{"formula": "Ag2Zn3F8", "sg": "C2/m", "xc": "r²SCAN", "elastic constant (C44) [GPa]": 14.7, "elastic constant (C55) [GPa]": 6.1, "elastic constant (C66) [GPa]": 2.5, "elastic constant (C15) [GPa]": -3.3, "elastic constant (C25) [GPa]": -1.7, "elastic constant (C35) [GPa]": -1.9}